Simulation summary

According to rev-vdW-DF2, FeGa2S4 (P-3m1) (spins alternating (10-10) planes) (remark: doubtful: the cells may differ in a second way, such as a distortion that only some of them made, so their differences needn't come from the stated change) has an energy difference E − E(FM start) of -30.77 meV per Fe atom.
At the HSE06 level, AlFe$_6$Ge (P$\bar{6}$m2) (without spin polarization) (remark: doubtful: it includes the strain energy of another functional's geometry) shows an energy difference E − E(FM start) of 1864 meV per Fe atom.
At the MS1 level, FeLiI$_4$ (P2/m) (AFM, alternating (001) planes) (remark: doubtful: it includes the strain energy of another functional's geometry) shows an energy difference E − E(FM start) of -15.04 meV per Fe atom.
At the r2SCAN level, FeScSb (P6$_3$mc) (without spin polarization) (remark: doubtful: it includes the strain energy of another functional's geometry) shows an energy difference E − E(FM start) of 558.9 meV per Fe atom.
According to optB88-vdW, FeLa$_3$O$_6$ (Cmc2$_1$) (AFM, alternating (001) planes) (remark: doubtful: it includes the strain energy of another functional's geometry) has an energy difference E − E(FM start) of 0.07 meV per Fe atom.
At the LAK level, FeSc$_3$O$_6$ (Cmc2$_1$) (without spin polarization) (remark: doubtful: it includes the strain energy of another functional's geometry) shows an energy difference E − E(FM start) of 2729 meV per Fe atom.
According to vdW-DF-C09, PdFeLa$_2$Ge$_4$ (Amm2) (without spin polarization) (remark: doubtful: it includes the strain energy of another functional's geometry) has an energy difference E − E(FM start) of -63.99 meV per Fe atom.
At the HISS level, GaInFe$_6$B (P$\bar{6}$) (without spin polarization) (remark: doubtful: it includes the strain energy of another functional's geometry) shows an energy difference E − E(FM start) of 2134 meV per Fe atom.
According to optPBE-vdW, Ga$_2$Fe$_{12}$SiGe (I4/mmm) (without spin polarization) (remark: doubtful: it includes the strain energy of another functional's geometry) has an energy difference E − E(FM start) of 255.1 meV per Fe atom.
At the LDA level, Fe$_3$Si$_4$ (C2/m) (without spin polarization) (remark: doubtful: it includes the strain energy of another functional's geometry) shows an energy difference E − E(FM start) of -87.33 meV per Fe atom.
According to TM, ZrTa2Fe3 (P4/mmm) (spins alternating (110) planes) (remark: doubtful: it includes the strain energy of another functional's geometry) has an energy difference E − E(FM start) of 37.02 meV per Fe atom.
According to HSE12, ZnPt$_5$Fe$_2$ (I4/mmm) (without spin polarization) (remark: doubtful: it includes the strain energy of another functional's geometry) has an energy difference E − E(FM start) of 3147 meV per Fe atom.